DFT results

[DFT-r2SCAN] hafnium(IV) silicate (HfSiO4) (I41/amd, no. 141), H–Ti complex (H_i–Ti_Hf), charge +1, C1 symmetry, local vibrational mode: the highest of 4, mainly a stretch of O-H: share of the mode's kinetic energy (on the defect's H) = 0.94, share of the mode's kinetic energy (on an O 0.99 Å from the defect's H) = 0.06, angle of the motion from the c axis (for the defect's H) = 89 degrees
[DFT-r2SCAN] elemental silicon-I, C–N complex (C_i–N_Si), charge -1, C1 symmetry, local vibrational mode: the 3rd highest of 5: share of the mode's kinetic energy (on the defect's C) = 0.74, share of the mode's kinetic energy (on a Si 1.75 Å from the defect's N) = 0.07, share of the mode's kinetic energy (on the defect's N) = 0.07, share of the mode's kinetic energy (on a Si 1.96 Å from the defect's C) = 0.06, share of the mode's kinetic energy (on a Si 2.00 Å from the defect's C) = 0.02, angle of the motion from a ⟨110⟩ direction (for the defect's C) = 19 degrees
[DFT-r2SCAN] indium gallium zinc oxide (InGaZnO4) (P2/m, no. 10), Si–Si complex (SiGa–SiGa), Ga and Zn ordered in rows, charge +2, Ci but nearly C2h symmetry, local vibrational mode: the 6th highest of 8: share of the mode's kinetic energy (on an O 1.66 Å from the defect's Si, the higher in share of 2 such) = 0.36, share of the mode's kinetic energy (on an O 1.66 Å from the defect's Si, the lower in share of 2 such) = 0.35, share of the mode's kinetic energy (on the other of the defect's two Si) = 0.13, share of the mode's kinetic energy (on one of the defect's two Si) = 0.13
[DFT-r2SCAN] alpha-quartz silicon(IV) oxide, Cu–C complex (Cu_i–C_Si), charge +1, C2 symmetry, local vibrational mode: the 4th highest of 4, in a phonon gap (remark: the structure may be metastable in r2SCAN): share of the mode's kinetic energy (on the defect's C) = 0.52, share of the mode's kinetic energy (on an O 1.36 Å from the defect's C, the higher in share of 2 such) = 0.12, share of the mode's kinetic energy (on an O 1.36 Å from the defect's C, the lower in share of 2 such) = 0.12, share of the mode's kinetic energy (on an O 1.44 Å from the defect's C) = 0.03, share of the mode's kinetic energy (on an O 1.43 Å from the defect's C) = 0.03, angle of the motion from the c axis (for the defect's C) = 47 degrees
[DFT-r2SCAN] carbon (C) (Fd-3m, no. 227), C–C complex (C_i–C_i), charge +1, C2h symmetry, local vibrational mode: the 4th highest of 5 found about its light atoms (remark: the defect has a further local mode, which wasn't calculated): share of the mode's kinetic energy (on a C 1.33 Å from the defect's C, the highest in share of 4 such) = 0.19, share of the mode's kinetic energy (on a C 1.33 Å from the defect's C, the 2nd highest in share of 4 such) = 0.19, share of the mode's kinetic energy (on a C 1.33 Å from the defect's C, the 3rd highest in share of 4 such) = 0.19, share of the mode's kinetic energy (on a C 1.33 Å from the defect's C, the 4th highest in share of 4 such) = 0.19, share of the mode's kinetic energy (on one of the defect's two C) = 0.09, share of the mode's kinetic energy (on the other of the defect's two C) = 0.09
[DFT-r2SCAN] alpha-aluminum(III) oxide, vacancy–N complex (VO–NO), charge -1, C1 symmetry, local vibrational mode: the only one: share of the mode's kinetic energy (on the defect's N) = 0.74, share of the mode's kinetic energy (on an Al 1.82 Å from the defect's N) = 0.07, share of the mode's kinetic energy (on an Al 1.84 Å from the defect's N) = 0.03, angle of the motion from the c axis (for the defect's N) = 46 degrees
[DFT-r2SCAN] bixbyite In2O3 (Ia-3), Hf on In's site next to interstitial O, charge +1, C1 symmetry, local vibrational mode: the 2nd highest of 2, an asymmetric Hf-O-In stretch (remark: may lie within the host's longitudinal optical band): share of the mode's kinetic energy (on the defect's O) = 0.40, share of the mode's kinetic energy (on a nearby O) = 0.21, share of the mode's kinetic energy (on an O 1.48 Å from the defect's O) = 0.06, angle of the motion from a ⟨111⟩ direction (for the defect's O) = 16 degrees
[DFT-r2SCAN] 4H-carborundum, vacancy–C complex (VSi–CSi), 4H polytype, charge -1, Cs symmetry, local vibrational mode: the 3rd highest of 3, mostly of atoms other than the defect's C, in a phonon gap (remark: the ground state's spin is unsure): share of the mode's kinetic energy (on a C 1.71 Å from the defect's C) = 0.54, share of the mode's kinetic energy (on a nearby Si) = 0.07, share of the mode's kinetic energy (on a C 1.68 Å from the defect's C) = 0.04, share of the mode's kinetic energy (on the defect's C) = 0.03, share of the mode's kinetic energy (on a nearby C) = 0.02
[DFT-r2SCAN] molybdenite (moly disulfide) (P63/mmc, no. 194), W–O complex (WMo–OS), 2H polytype, at the measured lattice, charge 0, Cs symmetry, local vibrational mode: the 3rd highest of 3 (remark: may lie within the host's longitudinal optical band): share of the mode's kinetic energy (on the defect's O) = 0.87, share of the mode's kinetic energy (on a Mo 2.08 Å from the defect's O, the higher in share of 2 such) = 0.05, share of the mode's kinetic energy (on a Mo 2.08 Å from the defect's O, the lower in share of 2 such) = 0.04, angle of the motion from the c axis (for the defect's O) = 89 degrees
[DFT-r2SCAN] m-hafnium(IV) oxide, vacancy–Si complex (VHf–SiHf), charge -4, C1 symmetry, local vibrational mode: the highest of 3: share of the mode's kinetic energy (on an O 1.58 Å from the defect's Si, the higher in share of 2 such) = 0.43, share of the mode's kinetic energy (on the defect's Si) = 0.38, share of the mode's kinetic energy (on an O 1.58 Å from the defect's Si, the lower in share of 2 such) = 0.16
[DFT-r2SCAN] hexagonal gallium mononitride, Li–Ge complex (LiGa–GeGa), charge -1, Cs symmetry, local vibrational mode: the 6th highest of 8, in a phonon gap: share of the mode's kinetic energy (on the defect's Li) = 0.31, share of the mode's kinetic energy (on an N 2.01 Å from the defect's Li, the higher in share of 2 such) = 0.19, share of the mode's kinetic energy (on an N 2.01 Å from the defect's Li, the lower in share of 2 such) = 0.17, share of the mode's kinetic energy (on a nearby Ga) = 0.06, angle of the motion from the c axis (for the defect's Li) = 85 degrees
[DFT-r2SCAN] hexagonal La2O3 (P-3m1), interstitial H, charge +1, Cs symmetry, local vibrational mode: the highest of 3, mainly a stretch of O-H (remark: the structure may be metastable in r2SCAN): share of the mode's kinetic energy (on the defect's H) = 0.94, share of the mode's kinetic energy (on an O 0.97 Å from the defect's H) = 0.06, angle of the motion from the c axis (for the defect's H) = 35 degrees